- Tl2O (R-3m): HSE06 calculated band gap 1.06 eV
- orthorhombic Cs2Te (cesium telluride) (No. 62): G0W0 with spin-orbit coupling calculated band gap 3.41 eV [measured: band gap = 3.3 eV]
- monoclinic Sn2Cd2AsP3 (No. 5): HSE06 calculated band gap 0.91 eV
- monoclinic SnMgBi2O6 (No. 14): HSE06 calculated band gap 4.02 eV
- cubic Pd7Mn (No. 225): r²SCAN calculated band gap 0.00 eV
- Ba3La4O9 (R3): an optimally tuned hybrid with spin-orbit coupling calculated band gap 4.99 eV
- triclinic TaBe8Cd31Te40 (No. 1): r2SCAN+rVV10 calculated band gap 0.15 eV
- orthorhombic Ta2Ge (No. 62): r²SCAN calculated band gap 0.00 eV [measured: Ta2Ge (phase not stated): band gap = 0 eV (a metal, no gap)]